Simulation summary

| Compound | Space group | Case | Functional | Remark | Result |
|---|---|---|---|---|---|
| rhombohedral NbBiC$_{2}$ | R3m, #160 | free-standing 2D crystal, 4 layers | PBE+D3(BJ) | - | average nearest-neighbor distance 2.117 Å; thickness excluding van der Waals radii 25.11 Å; mean layer spacing 7.144 Å |
| orthorhombic Ge$_{2}$SiC | Pmm2, #25 | point defect P$_\text{C}$, 25% P | PBEsol | doubtful: the cells may differ in a second way, such as a distortion that only some of them made, so their differences needn't come from the stated change | mean density of states in a window of roughly ±0.4 eV centred on E$_{F}$ 0.191 states/eV per atom |
| CuSn4 | - | (110) film, about 8 Å thick | PBEsol | doubtful | mean density of states in a window of roughly ±0.2 eV centred on E$_{F}$ 0.401 states/eV per atom |
| cubic TiTa | Pm$\bar{3}$m, #221 | (110) surface, 6.9 Å film | EAM (force field) | - | surface energy γ 1.70 J m-2 |